| formula | case | functional | remark | core-level Cl 2p3/2 binding-energy shift (relative to Cl bonded to Si in gaseous SiMeCl3) [eV] | initial-state part of the Cl 2p3/2 shift (relative to Cl bonded to Si in gaseous SiMeCl3) [eV] | final-state (screening) part of the Cl 2p3/2 shift (relative to Cl bonded to Si in gaseous SiMeCl3) [eV] |
|---|---|---|---|---|---|---|
| amorphous HfO₂ surface with OH at an areal density of 6.7 nm⁻² | Cl atom (in CH3Cl2Si; bonded to Si; one of 2 alike) of reacted SiMeCl3 (split into CH3Cl2Si (on O) and Cl (on Hf)), coverage 0.84 per nm² | r2SCAN ΔSCF on r2SCAN+rVV10 geometries | not checked against measurements; one small patch, and a learned potential made the glass; other products may be lower | -1.42 | -0.51 | -0.91 |